Calculations on La<sub>3</sub>Sb<sub>2</sub>S (space group Immm, No. 71) with r2SCAN+rVV10 yield a resistivity times mean free path along worst axis of 30.1 ×10⁻¹⁶ Ω m².